Crystal; Symmetry; System; Method; Remark; Result; measured
CdAl₄Sb₄S; #160; antimony antisite on the sulfur site; r2SCAN+rVV10 with HSE06 band edges; -; "transition level above valence band (0/-1) 0.05 eV; transition level below conduction band (0/-1) 1.29 eV"; -
MgHgZn2Se4; I-42m; Li on Zn's site; r2SCAN+rVV10 with HSE06 band edges; further charges may be stable; "transition level above valence band (0/-1) 0.21 eV; transition level below conduction band (0/-1) 1.77 eV"; -
CuInHfS₄; #74; indium antisite on the copper site; r2SCAN with HSE06 band edges; further charges may be stable; "transition level above valence band (+2/+1) 1.26 eV; transition level below conduction band (+2/+1) 0.04 eV; transition level above valence band (+1/0) 1.29 eV; transition level below conduction band (+1/0) 0.01 eV"; -
fergusonite lutetium tantalate; #15; vanadium at the tantalum position; r2SCAN with HSE06 band edges; further charges may be stable; "transition level above valence band (0/-1) 3.42 eV; transition level below conduction band (0/-1) 2.30 eV; transition level above valence band (-1/-2) 4.12 eV; transition level below conduction band (-1/-2) 1.60 eV"; -
IrF3; R-3c; O on F's site; HSE; -; "transition level above valence band (0/-1) 2.42 eV; transition level below conduction band (0/-1) 0.81 eV"; -
Bi₆HfO₈(PO₄)₂; #5; lead at the bismuth position, site 4c at 0.01 0 0.35; HSE; further charges may be stable; "transition level above valence band (+1/-1) 0.77 eV; transition level below conduction band (+1/-1) 3.34 eV"; -
hexagonal diamond Si; P63/mmc; Al on Si's site; HSE; -; "transition level above valence band (0/-1) 0.04 eV; transition level below conduction band (0/-1) 0.93 eV"; Si (Fd-3m): defect level above the valence band 67 meV (for Al, acceptor, substitutional), defect level above the valence band 68.9 meV (for Al, acceptor)
Al₁₁O₁₅N; #1; vacant oxygen site, site 1a at 0.5 1.0 0.25; DD-RSH-CAM; further charges may be stable; "transition level above valence band (+2/+1) 3.77 eV; transition level below conduction band (+2/+1) 3.98 eV; transition level above valence band (+1/0) 4.21 eV; transition level below conduction band (+1/0) 3.54 eV"; -
Ag2MgSiSe3S; Cm; F on Se's site, site 4b at 0.11 0.23 0.71; r2SCAN with HSE06 band edges; -; "transition level above valence band (+1/-1) 1.48 eV; transition level below conduction band (+1/-1) 0.42 eV"; -
Sr4Ta2O9; P63/m; O vacancy, site 12i at 0.08 0.35 0.6; r2SCAN with HSE06 band edges; -; "transition level above valence band (-1/-2) 5.63 eV; transition level below conduction band (-1/-2) 0.25 eV"; -
ferroelectric orthorhombic zirconium dioxide; -; interstitial oxygen; HSE; -; "transition level above valence band (0/-2) 2.29 eV; transition level below conduction band (0/-2) 3.22 eV"; -
Y₂ScInS₆; #146; nitrogen at the sulfur position, site 9b at 0.04 0.68 0.27; DD-RSH-CAM; -; "transition level above valence band (+1/-1) 1.43 eV; transition level below conduction band (+1/-1) 1.65 eV"; -